IrO2 in P42/mnm / HSE06 / m_spin(Ir) 0.00 Bohr magnetons
B2 YIr / optB86b-vdW / m_spin(Ir) 0.00 Bohr magnetons
B2 LuIr in Pm-3m / r2SCANh / m_spin(Ir) 0.22 Bohr magnetons
alpha-Na2IrO3 / r2SCAN+D4 / m_spin(Ir) 0.45 Bohr magnetons; vs experiment: ordered moment 0.22 μB (for Ir, zigzag order, neutron diffraction)